Zr3Si3N8 in R3, O substituting for N (next to 3 Zr), 1 in 16 by DFT (PBE) (remark: doubtful: the moment doesn't fit the electron count, so bands are partly filled on this k-mesh) → M_tot per cell 0.848 μ_B, largest atomic spin magnetic moment 0.084 μ_B